Computed values

When CoNiCuAl3 in P3m1 (-0.8% biaxial strain in the (11-20) plane) is calculated with r²SCAN, the out-of-plane strain normal to (11-20) is 0.494 %. We ran HSE on In2S3 in R-3c, rhombohedral (-2% biaxial strain parallel to (11-20)) and found that its out-of-plane strain normal to (11-20) is 2.033 %. We ran r²SCAN on MgMoN2 in P63/mmc, hexagonal (+0.8% biaxial strain parallel to (11-20)) and found that its out-of-plane strain normal to (11-20) is -0.350 %. We ran r²SCAN on Ga5P3Sb2 in R3m (+2% biaxial strain in the (11-20) plane) and found that its out-of-plane strain normal to (11-20) is -1.046 %.